DFT results

Formula  Space group  Theory  Absorption cross section per unit volume of a small sphere in water from 400 to 700 nm [μm²/μm³]  Absorption cross section per unit volume of a small sphere in water from 700 to 1350 nm [μm²/μm³]
ScRh4ZnAl2  P4/mmm  r2SCAN  15  5.5
GaTi₂Si  Amm2  r2SCAN  15  5.3
AuPt₂CaO₆  Cmmm  r2SCAN  6.7  4.8
InPtMg₃  C2/m  r2SCAN  14  4.5